Calculated properties

r2SCAN+rVV10 gives V3S (I-42m) an enthalpy of formation of -0.65 eV per atom.
r²SCAN gives PbP (Pmma, no. 51) a volume of 29.6 A^3/atom.
r²SCAN predicts that BaH2TeO2F4 (Pmn2_1, no. 31) has a G-modulus of 16 GPa and a Young's modulus E of 43 GPa.
r²SCAN gives SrCa3Bi4 (Pm-3m) an energy width ΔE of the transparent range above the lowest plasmon resonance of 0.00 eV, an energy width of the hyperbolic regime of 0.00 eV, a C* (CIE L*C*h) of 45, a L* colour parameter of 60, a color coordinate a* of 41 and a color coordinate b* of 19.